DFT results

MgZn3S4 in #215 was studied in WC, where its mixing enthalpy with respect to F-43m ZnS and F-43m MgS equals 11.86 meV/atom.
Mg3ZnS4 in #215 was studied in r2SCAN meta-GGA, where its mixing enthalpy with respect to F-43m ZnS and F-43m MgS equals 10.62 meV/atom.